Calculated properties

Calculations on oxygen-vacancy–nitrogen complex near the amorphous SiO₂/amorphous InGaZnO₄ interface (model no. 2) (2.3 Å into the a-InGaZnO₄ from interface 1) with r²SCAN (remark: one site in one model; a metastable level in HSE06; the glass itself may hold the carrier; includes a wider rearrangement of the stack; an unsure charge correction; the same calculation in HSE06 missed its lab check) yield an ε(+3/+2) − E_VBM, a-InGaZnO₄ of 0.04 eV.